- ZnGeTeO6 (11-24) in No. 163: r²SCAN ionization potential 6.80 eV
- YZnAsO (1 0 2) in No. 129: r2SCAN+rVV10 ionization potential 3.91 eV
- Cd4ZnTe5 (1 2 0) in No. 82: r²SCAN ionization potential 5.50 eV
- Rb2GeSe3 (1 1 -1) in No. 12: r2SCAN+rVV10 ionization potential 4.62 eV
- Cu2MgSnS4 (0 1 0) in No. 31: r²SCAN ionization potential 5.28 eV
- GaTeI in Pnnm, (010) surface: r2SCAN+rVV10 ionization potential 6.01 eV
- Sr4ZrO6 (11-20) in No. 167: r²SCAN ionization potential 4.10 eV
- CuZn3InS5 in Cm, (010) surface: r²SCAN ionization potential 5.21 eV
- NiTiTeO6 (1 1 0) in No. 102: r2SCAN+U ionization potential 7.52 eV
- orthorhombic Zr3N4 (1 0 0): r²SCAN ionization potential 5.69 eV
- Ca2HfO4 (0 0 1) in No. 61: r²SCAN ionization potential 4.83 eV
- Rb2Ba6Sb5HO (0 0 1) in No. 140: r²SCAN ionization potential 2.00 eV